Simulation summary

At the MACE-MPA-0 (machine-learned potential) level, monoclinic NaLaZrTiO₆ [P2/m] (remark: doubtful: the cell and its end members may not have kept one structure) shows a ΔH_mix relative to NaLaTi₂O₆ (Cmmm) and NaLaZr₂O₆ (Cmmm) of 18.38 meV/atom.